Task: estimate the DFT-r2SCAN result for Rb4SiO4 (space group P-1) (-1% strain applied along the [100] axis).
Answer: longest distance from Rb to its first shell of neighbours 3.019 Å and mean transverse strain 0.313 %